Q: What does transition-state theory on rev-vdW-DF2//r²SCAN+rVV10 (no better than guessing on published processes) give for the initial uptake of (cyclopentadienyl)tris(dimethylamido)hafnium after the inhibitor C6H6 (100 Pa; a full layer wherever it stays) on bare Ru(0001) vs. a-HfO2 (6.7 OH/nm²) (precursor pressure of 10 Pa) (remark: this method missed its lab check on sticking probabilities; first steps on ideal surfaces, not a film's selectivity; one patch of a glass that a learned potential made; this approach missed its lab check on selectivity; uptake on Ru(0001) is rough)?
A: The log10 of the relative uptake rate on Ru(0001) versus HfO2 at 150 °C is -22.1.